Calculated properties

a-InGaZnO4 at a low density of 4.75 g/cm³, O atom (bonded to 2 In and 1 Ga; 3.15 Å from the defect) at an O vacancy holding one H (charge -1; as H on metal; the missing O was bonded to 3 In; nearest metals In at 2.0 Å, In at 2.2 Å, In at 2.3 Å, Ga at 3.2 Å and Zn at 3.6 Å) by DFT (r2SCAN) (remark: not checked against measurements; a learned potential made the glass; it may ionize in a larger cell; metals trap two of the electrons, and in HSE06 such forms are almost never as stable as charge +1; without the cell's charged background, about 0.2 eV higher per unit of positive charge; with the core hole its sign may differ) -> initial-state contribution to the O 1s binding energy shift from the average over O atoms in the defect-free film -0.48 eV, O 1s binding energy shift without final-state effects, relative to the same atom in the absence of the defect 0.07 eV